isolated neutral Ne–Ru atom pair, zero of energy at infinitely separated atoms, lowest electronic state obtained | scalar-relativistic PBE0 (remark: not checked against measurements) | V(r = 1.1 Å): 44.52 eV | V(r = 1.2 Å): 28.82 eV | V(r = 1.3 Å): 18.78 eV | V(r = 1.4 Å): 12.41 eV | V(r = 1.5 Å): 8.148 eV | V(r = 1.6 Å): 5.501 eV
non-crystalline In–Ga–Zn oxide with [In]:[Ga]:[Zn] = 3:1:1, In atom (neighbours O at 2.09, 2.11, 2.15 and 2.21 Å; nearest metal In at 3.15 Å; 2.01 Å from the defect) with the most spin in its sphere at an O vacancy holding one H (charge 0; as H on metal; the missing O was bonded to 2 In, 1 Ga and 1 Zn; nearest metals In at 2.0 Å, In at 2.1 Å, In at 2.5 Å, Zn at 2.6 Å and Ga at 3.2 Å) | r2SCAN meta-GGA (remark: a learned potential made the glass; this form is never the stable one in HSE06) | atomic s spin population ρs in the PAW sphere: 0.079 electrons | p-projected spin density integrated over the atomic PAW sphere: 0.063 electrons | d-projected spin population within the atomic PAW sphere: 0.009 electrons
GaN(10-10) (clean surface), surface Ga atom (bonded to 3 N, and to Cl of the adsorbate; 0.1 Å below the adsorbate-free surface's top heavy atom; one of 3 alike) beside the adsorbed product of the step HfCl4 → HfCl3* + Cl*, coverage = 1.01/nm2 | r2SCAN on r2SCAN+rVV10 geometries (remark: the product may have lower forms) | Ga Bader charge (ground state): 1.58 e | final-state Bader charge of Ga, including the core-hole charge: 1.88 e | max–min spread in initial-state Ga 2p3/2 chemical shifts among like atoms: 0.19 eV
gas-phase dissociation Si(NsBu2) → Si + NsBu2 | ωB97M-V//ωB97X-D3(BJ) (remark: not checked against measurements) | D_0: 3.80 eV
gas-phase dissociative electron attachment e⁻ + MoO2(NMe2) → MoO2 + NMe2⁻ | ωB97M-V//ωB97X-D3(BJ) (remark: not checked against measurements) | minimum energy thermochemically required for the reaction at 0 K: 3.35 eV
diamond cubic silicon, substitutional Ni atom, charge -1, spin 1/2, about Cs symmetry, nucleus: Si with 1 Ni at 2.23 Å and 3 Si at 2.31 to 2.40 Å, 2.23 Å from the atom with the most spin | DD-PBE0 on HSE06 geometries (remark: not the lowest state that a search found; the ground state is unsure; the isotropic part lacks core polarization) | Si-29 contact hyperfine constant: 17.0 MHz | anisotropic part b of the silicon-29 hyperfine interaction (where A∥ = a + 2b): 1.27 MHz
elementary step cyclo[C(CC)CHCHCCHCH]* → cyclo[C(CC)CCHCCHCH]* + H* on the Ru(10-11) surface | rev-vdW-DF2 | r(C···H) of the scissile bond in the transition structure: 1.67 angstrom | modulus of the imaginary harmonic frequency of the transition structure on a rigid slab: 908 1/cm | net atomic Bader charges summed over the adsorbate in the transition state: -1.42 e | ZPE correction to the forward barrier: -0.17 eV
InGaZnO4 quenched into the amorphous state at 3 K ps⁻¹, In atom (neighbours O at 2.06, 2.10, 2.16, 2.28 and 2.29 Å; H at 1.95 Å; nearest metal Ga at 2.99 Å; 1.95 Å from the defect) at an O vacancy holding one H (charge +1; as H on metal; the missing O was bonded to 3 In and 1 Zn; nearest metals In at 2.1 Å, In at 2.1 Å, In at 2.5 Å, Zn at 2.7 Å and Ga at 3.1 Å) | r2SCAN meta-GGA (remark: not checked against measurements; a learned potential made the glass; without the cell's charged background, about 0.2 eV higher per unit of positive charge; with the core hole its sign may differ) | initial-state In 1s core-level binding energy shift relative to the In average in the defect-free film: -0.14 eV | defect-induced initial-state shift in the In 1s binding energy of the same atom: 0.35 eV